First-principles data

formula & space group & functional & net magnetization [μB per atom] \\
\hline
Al4O2(BO4)(BO3) & Cmc21 & r2SCAN meta-GGA & 0.00 \\
Ca2TiGeO6 & P21/c & r2SCAN meta-GGA & 0.00 \\